Simulation summary

ordered HfSe0.5S0.5Te, 2D sheet; AM05 (remark: doubtful: it includes the strain energy of another functional's geometry); energy of mixing from HfSeTe and HfSTe as such sheets -1.290 meV/atom